According to rev-vdW-DF2, the reaction AlF3* → AlF2* + F* on Al-terminated NiAl(100) has a Al-F distance in the transition state (breaking bond) of 3.36 Å, a magnitude of the transition state's imaginary frequency (rigid slab) of 31 cm-1, a net Bader charge on the adsorbate in the transition state of -1.67 e and a zero-point correction to the forward barrier of -0.02 eV.
According to rev-vdW-DF2, Al(N(CH3)2)F* → Al(N(CH3)2)* + F* on the Al-terminated D0_23-ZrAl3(110) surface has a Al-F distance in the transition state (breaking bond) of 2.84 Å, a magnitude of the transition state's imaginary frequency (rigid slab) of 46 cm-1, a net Bader charge on the adsorbate in the transition state of -1.31 e and a zero-point correction to the forward barrier of -0.03 eV.
At the rev-vdW-DF2 level, Al(CH3)2F(a) → Al(CH3)2(a) + F(a) on the Al-terminated (10-11) face of Ni2Al3 shows a Al-F distance in the transition state (breaking bond) of 3.42 Å, a magnitude of the transition state's imaginary frequency (rigid slab) of 86 cm-1, a net Bader charge on the adsorbate in the transition state of -0.64 e and a zero-point correction to the forward barrier of -0.02 eV.
At the rev-vdW-DF2 level, the reaction Al(N(CH3)2)2F* → Al(N(CH3)2)2* + F* on Al/Ru-terminated RuAl(110) shows a Al-F distance in the transition state (breaking bond) of 2.45 Å, a magnitude of the transition state's imaginary frequency (rigid slab) of 110 cm-1, a net Bader charge on the adsorbate in the transition state of -0.15 e and a zero-point correction to the forward barrier of -0.07 eV.